First-principles data

clean W(110), reaction [C6H6N]* + HfCl4 → Cl* + [C6H6N]HfCl3* at a full inhibitor layer of aniline (bound by aniline → C6H6N* + ½ H2; 2.7 per nm²), at a gas pressure of 10 Pa, in a 1.48 nm² simulation cell by transition-state theory on r²SCAN+rVV10 (remark: not checked against measurements; from a constrained structure, not a true saddle; with estimated vibrations) → log10 of the backward rate constant (s⁻¹) at 250 °C 8.0, lg(rf / s⁻¹) per site, reverse reaction excluded, T = 250 °C 4.1
TiN(111), with a full layer of NH in the places of the next N, reaction MoF6 → MoF5* + F*, 0.93 nm² cell, gas at 10 Pa by transition-state theory on r²SCAN+rVV10 (remark: this method missed its lab check on sticking probabilities; a structure isn't fully relaxed) → log10 of the backward rate constant (s⁻¹) at 250 °C 1.2